Simulation summary

Formula; Symmetry; Case; Functional; Remark; E_form [eV]
ZrTiN; Pmn21; neutral Ti-on-Zr antisite, 24-atom cell, from the pure elements; r2SCAN+rVV10; doubtful: it includes the strain energy of another functional's geometry; 0.0